Computed values

Sr2NiCu(11-20) surface (R3m, no. 160), 6.2 Å film by hybrid DFT (HSE06) => E_vac − EF 2.9 eV